DFT results

compound  case  method  remark  result
Mo(C6H6)(CO) adsorbed on O-precovered Mo(110) with 8.0 O atoms per nm²  1.12 nm² cell  rev-vdW-DF2  this method missed its lab check on clean surfaces; the layer rearranges into a higher form than its reference, and a lower one may exist  formation energy taking Mo(s), CH4(g), H2O(g) and H2(g) as the reference states 6.50 eV
amorphous InGaZnO4  Zn atom (bonded to 5 O; 3.45 Å from the defect) at interstitial H (charge -1; as a hydroxyl; nearest metals Ga at 2.4 Å, Ga at 2.5 Å, Zn at 2.8 Å, Ga at 2.9 Å and Ga at 3.1 Å)  HSE06 on r2SCAN geometries  such values missed their lab check; a learned potential made the glass; metals trap two of the electrons, and in HSE06 such forms are almost never as stable as charge +1  ⁶⁷Zn quadrupole coupling constant (C_Q) 23.8 MHz
hydrogen interstitial defect in amorphous In-Ga-Zn oxide of metal composition In:Ga:Zn = 3:1:1  168-atom sample no. 4  DFT-r2SCAN  a learned potential made the glass; not checked against measurements; the RPA puts such levels lower in energy  thermodynamic transition level (+1/-1) below EC (most favorable site per charge state, only hydride configurations at q = -1) -1.24 eV
otherwise Br-terminated Si(001)-(2×1)  reaction SiH2Cl2(g) → SiH2Cl* + Cl* (dissociative adsorption) at the two atoms of one dimer (bare Si and bare Si), 2.36 nm² cell  transition-state theory on r2SCAN+rVV10  this method missed its lab check on barriers  log10(k/s⁻¹) from the adsorbed state at 800 °C 11.8; log10(k/s⁻¹) from the adsorbed state at 1000 °C 11.9
V_O near an interface of Hf0.5Zr0.5O2/SiO2/Si(001)  0.1 Å into the amorphous Hf0.5Zr0.5O2 from interface 3, the second interface of SiO2 with Hf0.5Zr0.5O2, at a site bonded to 1 Si + 1 Zr  DFT-HSE06  one site in one model  total spin magnetization in charge state +2 0.00 μ_B; minimum Si-Zr distance across the vacancy (q = +2) 5.03 Å
the gas-phase dissociative ionization e⁻ + SeCl(NEtMe) → Se(NEtMe)⁺ + Cl + 2 e⁻  -  ωB97M-V//ωB97X-D3(BJ)  not checked against measurements  0 K thermochemical threshold energy 10.18 eV
reaction RhF6(g) + 2 NH3(g) → Rh(s) + N2(g) + 6 HF(g)  -  optB88-vdW//rev-vdW-DF2  this method missed its lab check, putting depositions too far uphill  ZPE-uncorrected reaction energy (electronic energies only) -5.39 eV; reaction free energy at 200 °C with each gas at 1 bar -8.30 eV; reaction free energy at 300 °C with each gas at 1 bar -8.85 eV; reaction free energy at 400 °C with each gas at 1 bar -9.41 eV
tetragonal Hf0.5Zr0.5O2 in P42/nmc with Al at 12.5% and Ti at 6.25% of the cation sites and O vacancies at 3.12% of the O sites for charge neutrality  stress-free, one quasi-random Hf13Zr13Al4Ti2O62 cell  DFT (LDA)  the same calculation in r2SCAN+rVV10 missed its lab check; the tetragonal cell is distorted, and is tetragonal only on average  mean strain-clamped static permittivity, electronic plus ionic 34.3; smallest principal component of the clamped static dielectric tensor 21.1; intermediate principal value of the clamped static dielectric tensor 39.7; highest principal static k value at fixed strain 42.2